Simulation summary

tetragonal P42/nmc HfO2 with Gd and Ta substituting 12.5% and 12.5% of the cations, respectively, fully relaxed Hf24Gd4Ta4O64 supercell, one special quasi-random structure
functional: DFT-LDA
remark: the same calculation in r2SCAN+rVV10 missed its lab check
energy difference from the polar Pca2_1 phase, E − E(Pca2_1): 5.5 meV per formula unit

silicon substituted for one molybdenum atom 4.1 Å beneath the silicon-terminated (110) surface of Mo3Si
functional: rev-vdW-DF2
height h of Si above the top atoms of the bare surface: -4.02 Å
Si offset from the lattice site: 0.11 Å
shortest d(Si–Mo): 2.36 Å
Si-to-nearest-Si distance: 2.68 Å
QTAIM charge of Si: 0.06 e
maximal displacement magnitude among host atoms: 0.11 Å

interstitial carbon at the asymmetric Σ27 grain boundary (1 -4 1)/(-11 -4 5) in body-centred cubic molybdenum (35.4° misorientation), site ranked 7 of 67 by stability with a machine-learned interatomic potential (1 = most stable), 0.79 solute atoms/nm²
functional: LAK + Landauer transport
remark: the same calculation in r2SCAN missed its lab check on pure metals' clean boundaries
excess specific resistance relative to the clean boundary: 0.048 fΩ m²
RA product: 1.04 fΩ m²
R̄ (incident from (1 -4 1) grain): 55.5 %
R̄ (incident from (-11 -4 5) grain): 54.7 %
Landauer conductance divided by cross-sectional area: 0.5276 ×10¹⁵ S/m²

gallium on the hafnium site near the interface of a-HfO2 on a-InGaZn4O7, site in the amorphous HfO2 film, 6.1 Å off interface 1, CN = 7 (O)
functional: r2SCAN meta-GGA
remark: one site in one model; a metastable level in HSE06; the same calculation in HSE06 missed its lab check
(0/-1) charge transition level above the a-InGaZn4O7 VBM: 0.42 eV

isolated Zr adatom on Ni(111)
functional: transition-state theory on r2SCAN+rVV10 with RPBE's prefactor
remark: this method missed its lab check on barriers; only a scale, as the barrier is under 3 kT
adatom hop rate per path along the easy diffusion direction at 250 °C: 1.5e+11 s⁻¹
adatom hop rate per path along the easy diffusion direction at 400 °C: 2.7e+11 s⁻¹

gas-phase ligand exchange Mo(CH2CHCH2)Cp(CO)2 + Al(CH3)3 → Mo(CH2CHCH2)(CH3)(CO)2 + Al(CH3)2Cp
functional: ωB97M-V//ωB97X-D3(BJ)
Eckart transmission coefficient for the highest-energy transition state at 100 °C: 1
Eckart transmission coefficient for the highest-energy transition state at 200 °C: 1
Eckart transmission coefficient for the highest-energy transition state at 300 °C: 1
Eckart transmission coefficient for the highest-energy transition state at 400 °C: 1

diamond (C), Fe_i defect, defects of charge -2, ignoring scattering from mobile carriers
functional: HSE06 (partly with r2SCAN force constants) + T-matrix and Boltzmann transport
remark: the same calculation in r2SCAN missed its lab check on dopants that give free carriers; from a small supercell, whose images affect the defect strongly
defect concentration for a 10% reduction in lattice thermal conductivity at 300 K: 7.9e+17 cm⁻³
defect concentration for a 50% reduction in lattice thermal conductivity at 300 K: 1.1e+19 cm⁻³

bare Ru(0001), reaction RuO4 → RuO3* + O* at a full inhibitor layer of aniline (bound by aniline → C6H6N* + ½ H2; 1.9 per nm²), less one molecule per cell,, 1.57 nm² cell
functional: r2SCAN+rVV10
remark: an unconfirmed saddle
TS Ru···O distance, shorter reacting contact: 2.04 Å
longer reacting Ru-O distance at the transition state: 2.33 Å

amorphous In-Ga-Zn oxide (In:Ga:Zn = 10:1:1), Zn atom (neighbours O at 1.90, 1.93, 1.93 and 2.01 Å; nearest metal In at 2.96 Å), defect-free, quenched sample 1
functional: HSE06 ΔSCF on r2SCAN geometries
remark: not checked against measurements; a learned potential made the glass
XPS chemical shift ΔE_b of the Zn 2p level relative to its mean in the defect-free film: -0.23 eV

tBuNH2 adsorbed on α-cristobalite SiO2(101) with 4.9 single silanols per nm², non-dissociative adsorption, θ = 0.61 nm⁻²
functional: r2SCAN+rVV10
distortion energy of the surface on adsorption: 0.44 eV
adsorbate distortion energy: 0.01 eV
interaction energy between the deformed adsorbate and the deformed surface: -1.44 eV
non-local van der Waals contribution to the adsorption energy: -0.24 eV

clean NiAl(110), surface Ni atom (bonded to 6 Al and 3 Ni, and to C of the adsorbate; 0.1 Å below the adsorbate-free surface's top heavy atom; one of 2 alike) beside reacted CF (split into C (on Al and Ni) and F (on Al)), at a coverage of 1.08/nm²
functional: RPBE ΔSCF on r2SCAN+rVV10 geometries
remark: its lab check passed, but had no case like this; other products may be lower
E_B(Ni 2p3/2) (E_F = 0, calibrated to one experimental line): 853.05 eV
E_B(Ni 2p3/2) − E_B(substrate Ni 2p3/2): 0.17 eV

oxygen interstitial near the heterointerface of an amorphous Al2O3 film on amorphous InGaZn4O7, depth of 2.5 Å in amorphous InGaZn4O7 from interface 2, 3 In neighbor(s) in charge state 0, 3 In neighbor(s) in charge state -2
functional: HSE06 hybrid DFT
remark: one site in one model; the glass itself may hold the carrier; includes a wider rearrangement of the stack; the defect moves or rebonds away from this site; not converged with the cell's size; this method missed its lab check; includes rebonding
mass-weighted distortion ΔQ (0/-2): 21.8 amu^½ Å

InGaZnO4 quenched into the amorphous state at 3 K ps⁻¹, Zn atom (bonded to 4 O at 1.96 to 2.01 Å), pristine structure from quench run 7
functional: HSE06 on r2SCAN geometries
remark: such values missed their lab check; a learned potential made the glass
C_Q(⁶⁷Zn): -18.1 MHz

an isolated pair of neutral Ne and Re atoms, lowest electronic state found, relative to the separate atoms
functional: scalar-relativistic CCSD(T)
remark: not checked against measurements; lacks spin-orbit coupling, which matters here
pair potential V(r) at r = 1.5 Å: 10.19 eV
pair potential V(r) at r = 1.6 Å: 7.187 eV
pair potential V(r) at r = 1.8 Å: 3.460 eV
pair potential V(r) at r = 2 Å: 1.818 eV
pair potential V(r) at r = 2.2 Å: 1.017 eV
pair potential V(r) at r = 2.4 Å: 0.581 eV

fluorinated (-111) facet of m-HfO2 carrying 18.3 F per square nanometre, ligand transfer F* + HCOOH → HCOO* + HF, which hands HCOO to a top Hf atom (originally bonded to 5 F and 3 O), 1.31 nm² supercell
functional: r2SCAN+rVV10
remark: this method missed its lab check on barriers; the product has a lower form; the saddle may be that of another motion; the starting site has a lower form; the surface is metastable, as it has a lower form
overall activation energy with desorption included, taken as the largest climb from any state to a later one: 1.81 eV

an SnS-type monolayer of SnSe, at +4% biaxial strain, in a form with the polar displacement turned along the zigzag axis, on the polar form's lattice
functional: r2SCAN+rVV10
remark: not checked against measurements
relative energy E_rel with the polar configuration as reference: 132.25 meV per 4-atom cell